Simulation summary

Calculations on PbBi2Po2S2 in R-3m with r2SCAN+rVV10 yield a mean phonon frequency (Pb) of 58 cm-1, a mean phonon frequency (Bi) of 72 cm-1, a mean phonon frequency (Po) of 75 cm-1 and a mean phonon frequency (S) of 159 cm-1.